Calculated properties

At the rMGGAC level, LaRbS₂ (space group R3̄m, No. 166) (using the RbLaSe₂ cell parameters) shows a conduction-band effective mass of 0.79 m_0.
At the rVV10 level, C6H8N2O2 (space group P21/c) (at 2 GPa) shows a conduction-band effective mass of 2.28 m_0.
At the PBEsol level, Ca₂GeSe₈SnSr₄ (space group C2/m, No. 12) (+1.2% [001]/[010] shear strain) (remark: doubtful) shows a conduction-band effective mass of 0.28 m_0.
At the PBEsol level, GeO₅Sr₃ (space group P4̄3m, No. 215) shows a conduction-band effective mass of 0.38 m_0.
At the TASK level, K2Na2PoSe (space group P4/nmm) shows a conduction-band effective mass of 0.31 m_0.
At the PBEsol level, BiIrS (space group P2₁3, No. 198) shows a conduction-band effective mass of 0.37 m_0.
According to mBEEF, AuCaGeNaS₄ (space group C2, No. 5) ((010) plane strained biaxially by -3%) has a conduction-band effective mass of 0.59 m_0.
According to r2SCAN+D3(BJ), Br₂I₂Sn (space group C2/c, No. 15) has a conduction-band effective mass of 0.92 m_0.